optB88-vdW//r2SCAN+rVV10 gives CF3C2H4SH adsorbed on bare Ru(0001) surface (cell footprint 1.01 nm²) (remark: not checked against measurements) a molecular adsorption energy (negative if bound) of -1.61 eV.
BEEF-vdW on rescaled rev-vdW-DF2 geometries predicts that inward diffusion of F at the Al-terminated γ-TiAl(110) surface (indices of the four-atom cell, 1.5 F atoms/nm², from its most stable site up to 2.15 Å deep to that 2.15 to 5 Å deep) (remark: not checked against measurements) has an overall barrier (without zero-point energy) of 0.60 eV.